DFT results

Task: estimate the r2SCAN+rVV10 result for the reaction Si-H* + Si2H6 → Si-SiH2(SiH3)* + H2 on Si(110), with one H on each top Si atom (1.25 nm² cell) (remark: this method missed its lab check on barriers).
Answer: activation barrier relative to the adsorbed state 2.54 eV and apparent barrier (transition state vs. separated reactants) 2.31 eV

Q: What does rev-vdW-DF2//r2SCAN+rVV10 give for the reaction Ge2H6(g) → GeH3* + GeH3* (dissociative adsorption) at two bonded surface atoms (bare Ge and bare Ge) on hydrogen-passivated silicon (110) surface outside the reaction site (cell cross-section 1.25 nm² parallel to the surface) (remark: r2SCAN+rVV10 missed its lab check on barriers)?
A: The E_a from the adsorbed state is 0.74 eV, the apparent activation energy (TS relative to the separated reactants) is 0.33 eV and the overall activation energy, largest rise from any state to a later one is 0.74 eV.